compound & symmetry & system & theory & remark & volume [A^3/atom] \\
\hline
TiMo$_{2}$Pt & F$\bar{4}$3m & - & MS1 & - & 15.4 \\
ZnGa$_{2}$SiN$_{4}$ & I$\bar{4}$2m & - & r²SCAN & - & 10.8 \\
PbSi3C3Sn & Pm & -1% biaxial strain in the (001) plane & r²SCAN & - & 15.8 \\
Hf$_{2}$AuC & R3m & - & rev-vdW-DF2 & - & 16.2 \\
AgHg$_{2}$InSe$_{2}$S$_{2}$ & Cm & - & HSE06 & - & 27.1 \\
InAl$_{2}$As$_{3}$ & Imm2 & under 1 GPa pressure & PET-OMat-S+D3(BJ) (machine-learned potential) & - & 24.1 \\
LaZn$_{3}$ & Pmmn & - & HSE06 & - & 21.4 \\
TaW & P4/nmm & - & MS1 & - & 16.5 \\
Nb4Mo & I4/m & +0.5% biaxial strain in the (001) plane & HSEsol & - & 17.0 \\
K$_{2}$ZnO$_{2}$ & I4/mmm & - & PBEsol & - & 19.6 \\
LuAu$_{4}$In & Cmmm & - & HSE03 & - & 19.4 \\
HgCd$_{6}$SeTe$_{6}$ & R3m & - & r²SCAN & - & 34.4 \\
AgC2SeSO6F6 & P1, No. 1 & - & rVV10 & - & 14.4 \\
K$_{2}$AlH$_{5}$ & P4/mmm & - & HSE06 & - & 15.5 \\
CdI2-type VI$_{2}$ & - & uniaxial strain ∥ [1$\bar{1}$00]: -3% & r2SCAN+D3(BJ) & - & 31.8 \\
ScZn$_{2}$SbSO$_{5}$ & P1 & - & r2SCAN+rVV10 & - & 12.3 \\
CaZn$_{7}$O$_{8}$ & P3m1 & (10$\bar{1}$0) in-plane biaxial strain of +2.25% & SevenNet-l3i5 (machine-learned potential) & - & 13.2 \\
V$_{3}$ReW$_{2}$P$_{6}$ & P$\bar{3}$1m & - & r²SCAN & - & 13.7 \\
LiCdBiF$_{6}$ & P3 & - & r2SCAN+D3(BJ)+SOC & - & 11.7 \\
Cu4Cd2SiGeS8 & Pm & - & HSE06 & - & 19.8 \\
Ba2SeH2 & I4/mmm & - & B1WC & - & 23.2 \\
Ti2Ag4Ni2B & I4/mmm & - & SevenNet-l3i5 (machine-learned potential) & - & 15.0 \\
FePd$_{2}$Cu & Fmmm & - & EAM (force field) & doubtful: it relaxed to a cell whose proportions differ from the given one's by over 8% & 13.4 \\
Zr$_{3}$TaC$_{4}$ & Cmmm & - & r²SCAN & - & 12.5 \\